Simulation summary

r2SCAN+rVV10 gives the band of the O-H stretch of OH bonded to Hf (mixed with the O-H stretch of OH bonded to Hf and In; one mode per cell) at the reacting site after the step Hf-O-H* + InMe3 → Hf-O-InMe2* + CH4 (earlier: HfCl4 binds at O-H and loses Cl as HCl, then H2O replaces the grafted group's Cl with OH, releasing HCl (three times)) on α-cristobalite SiO2(101) with 4.9 single silanols per nm² (1.6 nm² cell) (remark: the product may have lower forms) an average bond length for the stretching mode of 0.959 Å, a Cartesian harmonic force constant k coupling the two atoms along their bond of 51.1 eV/Å² and a participation of the named motion in the band of 68 %.